DFT results

Within r2SCAN, NbO2F [R3, No. 146] is found to have a net moment of 0.0 μB/atom. NaV3O5 [Cmcm] was studied in r2SCAN, where its net moment equals 0.0 μB/atom. Rb2K4NaMg8Ga8NH2O2F48 [P1, No. 1] was studied in r2SCAN, where its net moment equals 0.0 μB/atom. Within r2SCAN+rVV10, Ge3MoSe6 [P-1, No. 2] is found to have a net moment of 0.0 μB/atom. Within r2SCAN+rVV10, Rh2SiSe5 [Pnnm, No. 58] is found to have a net moment of 0.0 μB/atom. In2MoO5 [P21/c, No. 14] was studied in r2SCAN+U (remark: the magnetic order is undecided), where its net moment equals 0.2 μB/atom. Sr2Ga3Si4 [I4/mmm, No. 139] was studied in r2SCAN, where its net moment equals 0.0 μB/atom. PbGeO4 [P2/c, No. 13] was studied in r2SCAN, where its net moment equals 0.0 μB/atom. Within HSEsol, Li2HgS2 [P-4m2, No. 115] is found to have a net moment of 0.0 μB/atom. Within r2SCAN, SrGaSn5 [Cmc21] is found to have a net moment of 0.0 μB/atom. Within r2SCAN+rVV10, ScHfC2N5 [Cmcm, No. 63] is found to have a net moment of 0.0 μB/atom. Cs6CdTl6Sn6 [R-3, No. 148] was studied in r2SCAN, where its net moment equals 0.0 μB/atom. Hf2W4Co6Si [R-3m] was studied in r2SCAN, where its net moment equals 0.0 μB/atom. CuTaF8 [P2/c, No. 13] was studied in r2SCAN+rVV10 (remark: the magnetic order is undecided), where its net moment equals 0.2 μB/atom. Within r2SCAN, BaHfSnTe5 [Pm, No. 6] is found to have a net moment of 0.0 μB/atom. Mn2IrAl [P4/mmm] was studied in r2SCAN, where its net moment equals 0.0 μB/atom. Sr2MgIrO6 [I4/m, No. 87] was studied in HSE06, where its net moment equals 0.0 μB/atom. Within r2SCAN+rVV10, Mg2Be(CN2)3 [Pc, No. 7] is found to have a net moment of 0.0 μB/atom. Within r2SCAN+rVV10, AgCuSF6 [P1, No. 1] is found to have a net moment of 0.0 μB/atom. Within r2SCAN, TaV2In [P4/mmm, No. 123] is found to have a net moment of 0.0 μB/atom. MnSO4·H2O [C2/c] was studied in r2SCAN+U, where its net moment equals 0.0 μB/atom. Within r2SCAN, SrTiCu [I4/mmm, No. 139] is found to have a net moment of 0.1 μB/atom. Sc2SbTe5 [P-3m1, No. 164] was studied in r2SCAN+rVV10, where its net moment equals 0.0 μB/atom. Within r2SCAN, TlCu3Ti2S5 [P-6m2, No. 187] (remark: the magnetic order is undecided) is found to have a net moment of 0.2 μB/atom.